{"compound": "KBi2CuS4", "space_group": "Cmcm", "method": "r²SCAN+rVV10", "formation energy [eV/atom]": -0.66}
{"compound": "KAs2BrCl6", "space_group": "Cmcm", "method": "r²SCAN+rVV10", "formation energy [eV/atom]": -1.08}
{"compound": "Rb2CoO2", "space_group": "I4/mmm", "method": "r²SCAN+rVV10", "formation energy [eV/atom]": -1.32}
{"compound": "Ba2HfOF6", "space_group": "Cmcm", "method": "r2SCAN", "formation energy [eV/atom]": -3.88}
{"compound": "Y2MnH6", "space_group": "Fm-3m", "method": "r2SCAN", "formation energy [eV/atom]": -0.56}
{"compound": "Be2TcN3", "space_group": "Cm", "method": "r2SCAN", "formation energy [eV/atom]": -0.59}
{"compound": "ZrZn", "space_group": "R-3m", "method": "r²SCAN+rVV10", "formation energy [eV/atom]": -0.30}
{"compound": "RbSc(CN2)2", "space_group": "R-3m", "method": "r2SCAN", "formation energy [eV/atom]": -0.70}
{"compound": "K2LiVS4", "space_group": "Fddd", "method": "PBE", "formation energy [eV/atom]": -1.20}
{"compound": "BaB2O4", "space_group": "P21/c", "method": "r2SCAN", "formation energy [eV/atom]": -2.89}
{"compound": "LuY2O4I", "space_group": "P4/mmm", "method": "HSE06", "formation energy [eV/atom]": -3.24}
{"compound": "Sb3C16F9", "space_group": "P3", "method": "r²SCAN+rVV10", "formation energy [eV/atom]": -0.98}
{"compound": "Ni3Sb4O6F6", "space_group": "I-43m", "method": "r²SCAN+U", "formation energy [eV/atom]": -1.90}
{"compound": "K2CoFeTe3", "space_group": "Cm", "method": "r2SCAN", "formation energy [eV/atom]": -0.58}
{"compound": "Tl2MnGeTe4", "space_group": "I-42m", "method": "r2SCAN", "formation energy [eV/atom]": -0.35}
{"compound": "α-AgVO3", "space_group": "C2/c", "method": "r²SCAN+U", "formation energy [eV/atom]": -1.73}
{"compound": "ZnCoCrO4", "space_group": "P-4m2", "method": "r²SCAN+U", "formation energy [eV/atom]": -1.84}
{"compound": "ScTiFe2", "space_group": "Fm-3m", "method": "r2SCAN", "formation energy [eV/atom]": -0.01}
{"compound": "CuMgScS3", "space_group": "R3m", "method": "r²SCAN+rVV10", "formation energy [eV/atom]": -1.53}
{"compound": "Cr2RhS4", "space_group": "Fd-3m", "method": "r2SCAN", "formation energy [eV/atom]": -0.78}
{"compound": "K3ZrBBr10", "space_group": "R3c", "method": "r2SCAN", "formation energy [eV/atom]": -1.52}
{"compound": "inverse spinel CoFe2O4", "space_group": "Imma", "experiment": "CoFe2O4 (cubic, Fd-3m): formation enthalpy -1088.7 kJ/mol (298 K)", "method": "HSE06", "formation energy [eV/atom]": -1.72}
{"compound": "SrPd2P2", "space_group": "I4/mmm", "method": "r2SCAN", "formation energy [eV/atom]": -0.91}
{"compound": "AgCrTe2", "space_group": "R3m", "method": "r2SCAN", "formation energy [eV/atom]": -0.30}